Simulation summary

Compound & Space group & Case & Theory & Result \\
\hline
CrCu$_3$ & Pmmn & on the lattice of CrRh3 & LDA & N(E) within ~0.2 eV of E$_F$ 0.675 states/eV per atom; spin polarization near the Fermi level 20.68 %; max. atomic spin moment m$_s$ 3.187 Bohr magnetons \\
Ni$_3$Cu$_3$Ga$_2$ & Pmmm & -3% biaxial strain in the (010) plane & r²SCAN & N(E) within ~0.2 eV of E$_F$ 0.374 states/eV per atom; strain energy 17.75 meV atom⁻¹; mean in-plane stress (negative in compression) -8.728 GPa \\
Cu3SbS4 & P-43m & -1% biaxial strain in the (110) plane & r²SCAN & N(E) within ~0.2 eV of E$_F$ 0.125 states/eV per atom; strain energy -1.899 meV atom⁻¹; mean in-plane stress (negative in compression) -0.266 GPa \\
Cr$_2$In$_2$C & P6$_3$/mmc & - & TM & N(E) within ~0.2 eV of E$_F$ 0.711 states/eV per atom; spin polarization near the Fermi level -7.49 %; max. atomic spin moment m$_s$ 0.372 Bohr magnetons \\